Calculated properties

Crystal  Case  Theory  Remark  Result
dissociation of [Cr(C<sub>2</sub>H<sub>6</sub>O<sub>7</sub>P<sub>2</sub>)(H<sub>2</sub>O)<sub>4</sub>]⁺ into [Cr(C<sub>2</sub>H<sub>5</sub>O<sub>7</sub>P<sub>2</sub>)(H<sub>2</sub>O)<sub>4</sub>] and H⁺ in aqueous solution  ligand, in any protonation state: 1-hydroxyethane-1,1-diphosphonate  ωB97M-V/SMD//B3LYP-D4 with 12 explicit outer waters  this method missed its lab check; the method's mean absolute error on like measurements is 1.6 log units  pKa (25 °C) 4.5; standard-state reaction Gibbs free energy (25 °C) 25.9 kJ mol⁻¹
dissociation of [Sr(HSO<sub>4</sub>)(H<sub>2</sub>O)<sub>7</sub>]⁺ into [Sr(SO<sub>4</sub>)(H<sub>2</sub>O)<sub>7</sub>] and H⁺ in aqueous solution  ligand, in any protonation state: sulfate  PBE0-D3(BJ)/SMD//B3LYP-D4 with no outer waters and a literature proton hydration energy  the same calculation in ωB97M-V/SMD missed its lab check; the method's mean absolute error on like measurements is 4.1 log units  pKa (25 °C) 2.9